First-principles data

Crystal	Symmetry	Functional	E_form [eV per atom]
Mn24Fe5 intermetallic	Fmm2, no. 42	DFT-r2SCAN	0.12
Ca4AuGa3 intermetallic	Pmm2, no. 25	DFT-r2SCAN	-0.59